Crystal & Symmetry & Case & Functional & Remark & Result \\
\hline
amorphous In-Zn oxide (In:Zn = 1:2) & - & O atom (bonded to 1 In and 3 Zn; 3.77 Å from the defect) at an O vacancy (charge 0; the missing O was bonded to 1 In and 3 Zn; nearest metals In at 1.9 Å, Zn at 2.0 Å, Zn at 2.5 Å, Zn at 2.6 Å and Zn at 3.3 Å) & HSE06 on r²SCAN geometries & such values missed their lab check; a learned potential made the glass; the structure isn't a minimum in HSE06; includes a lasting rearrangement of the glass & quadrupole coupling C_Q of ¹⁷O 2.47 MHz \\
Cu & Fm-3m & in compression along [100], other stresses relaxed & PBEsol & - & true compressive stress (at 10% compressive strain) 3.83 GPa; true compressive stress (at 12% compressive strain) 3.39 GPa \\
the reaction SiFN(CH3)2* → N(CH3)2* + SiF* on Si-terminated PtSi(011) (axes b < a < c) & - & - & RPBE//rev-vdW-DF2 & - & activation barrier from the adsorbed reactant 0.43 eV \\
gas-phase reaction GeH3(OEt) → GeH3(OH) + C2H4 & - & - & CCSD(T)//PBE0-D3(BJ) & not checked against measurements & reaction enthalpy at 298 K 54.2 kJ/mol \\